First-principles data

We ran DFT-r2SCAN on the Cl_i defect in Ta2N (ditantalum nitride) (space group P-31m) (alternative low-energy Cl site with 6 Ta + 1 N neighbours, host N atoms pushed off their lattice sites, 2.06 Å from the closest ideal Ta site) (remark: not checked against measurements; the lowest interstitial has a host atom off its site, which may take a high barrier to reach) and found that its ZPE-uncorrected site energy measured from the r2SCAN-preferred chlorine site (coordination of 6 Ta and 1 N, host nitrogen displaced off the lattice sites) is 0.08 eV.